DFT results

formula  space group  case  functional  remark  result
NaLi2Rh3S6  R-3  -  MACE-MPA-0+D3(BJ) (machine-learned potential)  -  ΔH$_{f}$ -0.9 eV per atom
Ba$_{3}$Sc$_{2}$Bi$_{4}$  C2/m  -  r2SCAN  -  unit-cell edge length a 15.81 angstrom; unit cell dimension b 4.954 angstrom; unit cell dimension c 10.80 angstrom; calculated density 6.216 g/cm^3; mean nearest-neighbour (NN) spacing 3.078 angstrom; conventional-cell β 122.4 °
Fe6Cu3PdNi2  P4/mmm  -  r2SCAN  -  density of electronic states g(E) within roughly 0.4 eV on either side of the Fermi level 0.625 states/eV per atom; DOS spin polarization near E$_{F}$ -56.98 %; largest local magnetic moment (spin contribution) 3.042 Bohr magnetons
SrCaIrRh$_{3}$  R3m  -  PET-MAD-S 1.6 (machine-learned potential)  -  ΔH$_{f}$ -0.4 eV per atom
FeCo$_{3}$Al$_{2}$  P4/mmm  -  MACE-MPA-0 (machine-learned potential)  -  modulus of rigidity (Hill average) 112.1 GPa; VRH Young's modulus 280.3 GPa; C11 303.2 GPa; C12 136.0 GPa; C13 133.3 GPa; C33 273.8 GPa
FeRu$_{3}$Al$_{12}$  Amm2  biaxially strained by -2.25% in the (001) plane  SG4  -  average volume per atom 16 Å³/atom
BaIr  Cmcm  -  OFR2  -  density of electronic states g(E) within roughly 0.2 eV on either side of the Fermi level 0.543 states/eV per atom; ΔE (vs. R-3m phase) 14.51 meV/atom
Pb$_{4}$Sn$_{4}$Se$_{2}$Te$_{3}$S$_{3}$  Pm  -  PBEsol  -  unit-cell edge length a 7.506 angstrom; unit cell dimension b 4.295 angstrom; unit cell dimension c 14.58 angstrom; calculated density 6.948 g/cm^3; mean nearest-neighbour (NN) spacing 2.866 angstrom; conventional-cell β 99.39 °
B$_{4}$N$_{2}$PSb  Cm  biaxially strained by -2% in the (100) plane  r²SCAN+rVV10  -  longest B–neighbour distance in the first coordination sphere 1.528 angstrom; strain along the (100) plane normal 1.712 %
GdScCu$_{4}$  Pmma  -  HSE12s  doubtful: it includes the strain energy of another functional's geometry  relative energy vs. Pmna ordering -8.838 meV/atom
Hf4CoGa3  Pmm2  -  r2SCAN  -  calculated density 11.51 g/cm^3; mean nearest-neighbour (NN) spacing 2.586 angstrom; unit-cell edge length a 3.721 angstrom; unit cell dimension b 3.795 angstrom; unit cell dimension c 10.03 angstrom; average of the 7 shortest interatomic distances from the Hf site 2.799 angstrom
CrRh$_{4}$  I4/m  biaxially strained by -1% in the (001) plane  r2SCAN  -  density of electronic states g(E) within roughly 0.2 eV on either side of the Fermi level 0.934 states/eV per atom; DOS spin polarization near E$_{F}$ 25.68 %; largest local magnetic moment (spin contribution) 2.882 Bohr magnetons; strain energy E$_{s}$ 3.478 meV/atom; mean in-plane stress σ$_{∥}$ (positive = tensile) -3.951 GPa
HfZr2PdNi3Sb4  Pm  +1.6% biaxial strain in the (001) plane, other dimensions held  PBEsol  -  density of electronic states g(E) within roughly 0.4 eV on either side of the Fermi level 0.502 states/eV per atom; strain energy E$_{s}$ 7.047 meV/atom; mean in-plane stress σ$_{∥}$ (positive = tensile) 3.685 GPa
TaNi$_{2}$B$_{4}$  Immm  -  PBEsol  -  Θ$_{D}$ (elastic) 630.6 K
Ru$_{4}$IrCo  P3m1  ε_[11-20] = -1.6%, uniaxial  PBEsol  -  density of electronic states g(E) within roughly 0.2 eV on either side of the Fermi level 0.883 states/eV per atom; DOS spin polarization near E$_{F}$ -3.59 %; largest local magnetic moment (spin contribution) 1.239 Bohr magnetons; strain energy E$_{s}$ 5.785 meV/atom; uniaxial tensile stress (negative in compression) -8.931 GPa
C16H22Br6F2As2Sn  P-1  -  rVV10  without LO-TO splitting  top zone-centre optical mode 3126 1/cm